RhPdCuAl [No. 216], (111)-plane biaxial strain: +3%, cell clamped out of plane
functional: HSE06
calculated energy gap: 0.00 eV